Simulation summary

NiCo2S4 (I41/amd), Pd substituting for Co, 1 in 8 by PET-OMat-S (machine-learned potential) -> substitutional energy 0.59 eV
CaGeN2 (I-42d), Sb substituting for Ge, sublattice concentration 1/8 by PBEsol -> substitutional energy 3.10 eV
ordered Zr0.5Ti0.5SeTe (Pm), Cl substituting for Se (next to 2 Ti and 1 Zr), sublattice concentration 1/8 by PET-OMAD-S (machine-learned potential) (remark: doubtful: it includes the strain energy of another functional's geometry) -> substitutional energy -0.63 eV
ordered TaWSe2.5Te1.5 (P3m1), As substituting for Se (site 2 of 5), sublattice concentration 1/15 by r2SCAN+rVV10 (remark: doubtful: it includes the strain energy of another functional's geometry) -> substitutional energy 1.78 eV
A15 PbNb3, Ga substituting for Pb, sublattice concentration 1/8 by MACE-MPA-0 (machine-learned potential) -> substitutional energy -1.28 eV
Si2GeN4 (P21/m), C substituting for N (site 2 of 4), 1 in 16 by PBEsol -> substitutional energy 3.45 eV
ordered Al1.5Ga0.5O3 (R3), Zn substituting for Al (site 2 of 3), sublattice concentration 1/12 by PET-OMat-S (machine-learned potential) -> substitutional energy 5.31 eV
WMoSSe3 (P3m1), I substituting for S, 1 in 4 by SevenNet-l3i5 (machine-learned potential) (remark: doubtful: it includes the strain energy of another functional's geometry) -> substitutional energy 1.09 eV
zinc aluminate spinel (Fd-3m), In substituting for Al, sublattice concentration 1/8 by PBEsol -> substitutional energy 4.63 eV
MgLi2Si (P-43m), N substituting for Si, sublattice concentration 1/8 by PET-OMat-S (machine-learned potential) -> substitutional energy 0.97 eV
CaF2-type nickel disilicide, Sb substituting for Si, sublattice concentration 1/16 by PBE -> substitutional energy 1.72 eV
MoN (molybdenum mononitride) (P63/mmc), vanadium substituting for Mo (site 1 of 2), sublattice concentration 1/16 by PBE (remark: doubtful: it includes the strain energy of another functional's geometry) -> substitutional energy -1.76 eV